DFT results

According to r2SCAN+rVV10, YRhOsS₅ (P2, monoclinic) (no spin) has a density of 6.27 g/cm³, a cohesive energy of 5.26 eV/atom and a states at Fermi level of 0.069 per eV per atom.